First-principles data

crystal; symmetry; functional; computed energy band gap [eV]
Ti₃Cu₄Ge₄; #71; hybrid DFT (HSE06); 0.00
Ba₃LaHf₂O₉; #164; hybrid DFT (HSE06); 0.00
Sc₄AuC₂Sb; #187; hybrid DFT (HSE06); 0.00
SrMg2Br6; P-31m; hybrid DFT (HSE06); 5.48
BaIn(BO₃)F₂; #176; hybrid DFT (HSE06); 5.54
KSrAs; #62; hybrid DFT (HSE06); 1.96
Ni₂MnTe₃; #11; hybrid DFT (HSE06); 0.00
Li₅Zn₂Al₂; #164; DFT (r2SCAN); 0.00